Simulation summary

Task: estimate the PBE result for PdNiSi<sub>2</sub>(010) (P2<sub>1</sub>/m) (3.4 Å thick film).
Answer: γ<sub>surf</sub> 1.4 J/m^2

Q: What does SevenNet-l3i5+D3(BJ) (machine-learned potential) give for the (110) surface of AlN (F-43m) (9.3 Å film)?
A: The γ<sub>surf</sub> is 2.7 J/m^2.

Q: What does SevenNet-0 (machine-learned potential) give for the (010) surface of BaCuF4 (Cmc21) (14.3 Å film)?
A: The γ<sub>surf</sub> is 0.3 J/m^2.

Q: What does PET-OMat-S (machine-learned potential) give for Al(110) (4.3 Å thick film)?
A: The γ<sub>surf</sub> is 1.0 J/m^2.
When Al (fcc, Fm-3m) is measured, the mean surface energy is 1.1 J/m².